## ordered Sn₀.₇₅Ge₀.₂₅Se₂ (space group P2/m), 2D form, 1 layer
PBE+D3(BJ) results
ΔHf: -0.22 eV/atom

## ordered NbAs₀.₅P₀.₅ (space group Imm2)
PET-OMAD-S (machine-learned potential) results
ΔHf: -0.92 eV/atom